{"compound": "bare (0001) face of beta-Si3N4", "system": "surface Si atom (bonded to 3 N, and to F of the adsorbate; 0.2 Å below the adsorbate-free surface's top heavy atom; one of 2 alike) beside reacted F2 (split into 2 × F (on Si)), 0.67 nm⁻² coverage", "method": "r2SCAN on r2SCAN+rVV10 geometries", "remark": "the surface is metastable, as it has a lower form; other products may be lower", "net Bader charge of the silicon atom in the ground state [e]": 3.13, "final-state Bader charge of Si, including the core-hole charge [e]": 3.16, "CLS_max − CLS_min for Si 2p3/2 over like atoms (initial state) [eV]": 0.17}
{"compound": "pristine NiSi(010) in the Pnma setting with b as the smallest lattice parameter", "system": "surface Si atom (bonded to 4 Ni and Si, and to C of the adsorbate; level with the adsorbate-free surface's top heavy atom) beside intact adsorbed CoCp2, 0.89 nm⁻² coverage", "method": "r2SCAN on r2SCAN+rVV10 geometries", "remark": "the thin slab distorts; the surface is metastable, as it has a lower form; partly dissociated, with a bond stretched by over 18%; a bond of the surface opens", "net Bader charge of the silicon atom in the ground state [e]": 0.87, "final-state Bader charge of Si, including the core-hole charge [e]": -0.02}
{"compound": "H-covered Si(100)-p(2×1) with all dimers doubly occupied (one H per dimer Si)", "system": "surface Si atom (bonded to 2 Si, and to O and Cl of the adsorbate; 0.6 Å above the adsorbate-free surface's top heavy atom) beside intact adsorbed MoOCl4, 0.85 nm⁻² coverage", "method": "r2SCAN on r2SCAN+rVV10 geometries", "remark": "partly dissociated, with a bond stretched by over 18%; at best metastable, as a reacted form is lower; a bond of the surface opens", "net Bader charge of the silicon atom in the ground state [e]": 1.25, "final-state Bader charge of Si, including the core-hole charge [e]": 0.58}
{"compound": "zircon-type HfSiO4", "system": "fluorine–silicon complex (F_O–Si_Hf), defect charge of -1", "method": "DFT (r2SCAN)", "QTAIM charge of a single Si atom 1.3 Å away from the defect centre [e]": 1.77, "net Bader charge of one oxygen atom located 2.4 Å from the center of the defect, for the lower-valued of 2 kinds of site there [e]": -1.59, "Bader charge of one O atom 2.4 Å from the defect center (higher value of the 2 types at that distance) [e]": -1.47, "QTAIM charge of a single O atom 2.5 Å away from the defect centre [e]": -1.48, "O Bader charge averaged over 2 atoms located 2.6 Å from the center of the defect [e]": -1.47, "QTAIM charge of a single Si atom 2.9 Å away from the defect centre [e]": 3.19}
{"compound": "Ru2Al3", "space_group": "I4/mmm", "system": "Si migration by the vacancy mechanism, starting from Si on Ru's site and a vacancy of Ru, whose lowest pair has Si moved to Al's site", "method": "DFT (r2SCAN)", "Q_Bader(Si), lowest-energy state [e]": 0.11, "m_Si, lowest-energy state [μB]": 0, "defect relaxation volume in the ground state [Å³]": 1.3, "closest Si-Ru contact in the lowest-energy structure [angstrom]": 2.39, "closest Si-Al contact in the lowest-energy structure [angstrom]": 2.65}
{"compound": "Fe", "space_group": "Im-3m", "system": "cleavage through a sheet of Si on Fe sites in the (100) plane, 3.22 Si per nm² or 1 per 4 primitive cells of the plane, neutral cell, cut between atomic planes 1.39 Å apart, with Si in the crystal before cleaving", "method": "DFT (PBEsol)", "Bader charge on Si [e]": 0.11, "nearest Si–Fe separation [angstrom]": 2.423, "Si magnetic moment [μB]": 0.07, "elongation along the sheet normal [angstrom]": -0.02}
{"compound": "bare α-Al2O3(0001)", "system": "Si atom (bonded to 3 H, and to O of the surface) of intact adsorbed SiH3Cl, coverage 0.73 per nm²", "method": "r2SCAN on r2SCAN+rVV10 geometries", "remark": "partly dissociated, with a bond stretched by over 18%; at best metastable, as a reacted form is lower; a bond of the surface opens", "net Bader charge of the silicon atom in the ground state [e]": 2.75, "final-state Bader charge of Si, including the core-hole charge [e]": 2.12, "increase in the adsorbate's Bader electron population with the core hole (an overestimate of the charge transfer)": 0.32}
{"compound": "OH-terminated anatase TiO2(001) (4.7 terminal OH nm⁻²)", "system": "Si atom (bonded to N and 3 C) of intact adsorbed trimethyl(pyrrolidino)silane, 0.78 nm⁻² coverage", "method": "r2SCAN on r2SCAN+rVV10 geometries", "remark": "the real surface's full reconstruction is left out; at best metastable, as a reacted form is lower", "net Bader charge of the silicon atom in the ground state [e]": 2.84, "final-state Bader charge of Si, including the core-hole charge [e]": 2.07, "increase in the adsorbate's Bader electron population with the core hole (an overestimate of the charge transfer)": 0.12}
{"compound": "clean Pt(111) surface", "system": "Si atom (in Cl2Si; bonded to 2 Cl, and to 2 Pt of the surface) of reacted SiH2Cl2 (split into Cl2Si (on Pt) and 2 × H (on Pt)), 0.94 nm⁻² coverage", "method": "r2SCAN on r2SCAN+rVV10 geometries", "remark": "other products may be lower", "net Bader charge of the silicon atom in the ground state [e]": 2.41, "final-state Bader charge of Si, including the core-hole charge [e]": 1.34, "increase in the adsorbate's Bader electron population with the core hole (an overestimate of the charge transfer)": 1.62}
{"compound": "hydroxyl-terminated wurtzite ZnO(0001) with bridging OH at a surface density of 5.6 nm⁻²", "system": "Si atom (in SiH2; bonded to 2 H, and to 2 O of the surface) of reacted SiH2I2 (split into SiH2 (on O) and 2 × I (on Zn)), 0.92 nm⁻² coverage", "method": "r2SCAN on r2SCAN+rVV10 geometries", "remark": "the slab has an unscreened polarization field; other products may be lower", "net Bader charge of the silicon atom in the ground state [e]": 2.94, "final-state Bader charge of Si, including the core-hole charge [e]": 2.53, "increase in the adsorbate's Bader electron population with the core hole (an overestimate of the charge transfer)": 0.49}
{"compound": "bare C54-TiSi2(001)", "system": "surface Si atom (bonded to 2 Si and 4 Ti, and to Si of the adsorbate; 0.1 Å below the adsorbate-free surface's top heavy atom; one of 2 alike) beside reacted SiI4 (split into Si (on Si and Ti) and 4 × I (on Ti)), coverage 0.64 per nm²", "method": "r2SCAN on r2SCAN+rVV10 geometries", "remark": "the thin slab distorts; the surface is metastable, as it has a lower form; other products may be lower", "net Bader charge of the silicon atom in the ground state [e]": -0.62, "final-state Bader charge of Si, including the core-hole charge [e]": -1.27}
{"compound": "4H-SiC", "space_group": "P63mc", "system": "O on C's site next to Sc on Si's site, 4H polytype, charge +1, on the C site with 4 Si at 1.88 to 1.90 Å and the Si site with 4 C at 1.88 to 1.89 Å", "method": "DFT (r2SCAN)", "QTAIM charge of a single Si atom 2.3 Å away from the defect centre [e]": 2.76, "Si Bader charge averaged over 2 atoms located 2.4 Å from the center of the defect [e]": 2.77, "C Bader charge averaged over 3 atoms located 2.7 Å from the center of the defect [e]": -2.61, "QTAIM charge of a single C atom 2.8 Å away from the defect centre [e]": -2.70, "C Bader charge averaged over 2 atoms located 3.1 Å from the center of the defect [e]": -2.72, "C Bader charge averaged over 2 atoms located 3.2 Å from the center of the defect [e]": -2.73}
{"compound": "low quartz (SiO2)", "system": "sulfur–zirconium complex (S_O–Zr_Si), defect charge of +2", "method": "DFT (r2SCAN)", "QTAIM charge of a single Si atom 4.9 Å away from the defect centre [e]": 3.21, "QTAIM charge of a single Si atom 5.2 Å away from the defect centre [e]": 3.23}
{"compound": "Ir", "space_group": "Fm-3m", "system": "decohesion at a (111) layer of silicon atoms substituting for iridium, Γ_Si = 3.91 nm⁻² (1 per 4 primitive 2D cells), cell charge q = 0, cleavage between atomic planes spaced by 2.22 Å, pre-cleavage state with Si in the host", "method": "DFT (r2SCAN)", "Bader charge on Si [e]": 1.03, "nearest Si–Ir separation [angstrom]": 2.689, "elongation along the sheet normal [angstrom]": -0.02}
{"compound": "an extra Si atom in amorphous Ru50Ti50", "system": "relaxed from the largest voids, mean over sites", "method": "DFT (r2SCAN)", "remark": "a learned potential made the glass", "Bader effective charge of Si at the easiest hop's saddle, positive for electron loss [e]": -0.34, "atoms-in-molecules (AIM) volume of Si at the saddle of the easiest diffusion jump [Å³]": 15.5, "magnetic moment of Si at the saddle point of the lowest-barrier hop [μB]": 0, "NN distance of Si (saddle point, lowest-barrier hop) [angstrom]": 2.33}
{"compound": "hydroxylated hexagonal La2O3(0001) (10.0 OH/nm²)", "system": "Si atom (in C3H9Si; bonded to 3 C, and to O of the surface) of reacted SiMe3Cl (split into C3H9Si (on O) and Cl (on La)), 0.83 nm⁻² coverage", "method": "r2SCAN on r2SCAN+rVV10 geometries", "remark": "one of several forms of this termination; the surface is metastable, as it has a lower form; other products may be lower; a little less sure, as it converged slowly", "final-state Bader charge of Si, including the core-hole charge [e]": 2.26, "increase in the adsorbate's Bader electron population with the core hole (an overestimate of the charge transfer)": 0.27}
{"compound": "TiN", "space_group": "Fm-3m", "system": "Si substituting for Ti at the cation-centred (111) coherent twin boundary", "method": "DFT (r2SCAN)", "Bader charge of Si at the site nearest the fault plane [e]": 2.38}
{"compound": "bare Ge(100), with buckled dimers (p(2×2))", "system": "Si atom (bonded to 3 Cl and Si, and to Ge of the surface) of intact adsorbed Si2Cl6, coverage 0.78 per nm²", "method": "r2SCAN on r2SCAN+rVV10 geometries", "remark": "at best metastable, as a reacted form is lower", "net Bader charge of the silicon atom in the ground state [e]": 2.06, "final-state Bader charge of Si, including the core-hole charge [e]": 0.99, "increase in the adsorbate's Bader electron population with the core hole (an overestimate of the charge transfer)": 0.67}
{"compound": "c-BN", "system": "magnesium–silicon complex (Mg_B–Si_B), charge 0, atom: Si with 4 N at 1.64 to 1.69 Å, part of the defect", "method": "DFT (r2SCAN)", "net Bader charge on Si in the ground state [e]": 3.08}
{"compound": "pristine monoclinic HfO2(-111)", "system": "Si atom (bonded to O and 3 C) of intact adsorbed SiMe3(OMe), 0.76 nm⁻² coverage", "method": "r2SCAN on r2SCAN+rVV10 geometries", "net Bader charge of the silicon atom in the ground state [e]": 2.88, "final-state Bader charge of Si, including the core-hole charge [e]": 2.18, "increase in the adsorbate's Bader electron population with the core hole (an overestimate of the charge transfer)": 0.10}
{"compound": "clean Ru(0001) surface", "system": "Si atom (bonded to 2 C and 2 Cl) of intact adsorbed SiMe2Cl2, 0.99 nm⁻² coverage", "method": "r2SCAN on r2SCAN+rVV10 geometries", "remark": "at best metastable, as a reacted form is lower", "net Bader charge of the silicon atom in the ground state [e]": 2.79, "final-state Bader charge of Si, including the core-hole charge [e]": 1.79, "increase in the adsorbate's Bader electron population with the core hole (an overestimate of the charge transfer)": 0.67}
{"compound": "Si0.5Ge0.5(100)(2×1) surface with one hydrogen atom bonded to each end of every dimer", "system": "surface Si atom (bonded to Si and 2 Ge, and to Si of the adsorbate; 0.1 Å below the adsorbate-free surface's top heavy atom) beside the adsorbed product of the step Si-H* + SiCl4 → Si-SiCl3* + HCl, 0.82 nm⁻² coverage", "method": "r2SCAN on r2SCAN+rVV10 geometries", "remark": "one random arrangement of the alloy; the product may have lower forms", "net Bader charge of the silicon atom in the ground state [e]": 0.42, "final-state Bader charge of Si, including the core-hole charge [e]": -1.05}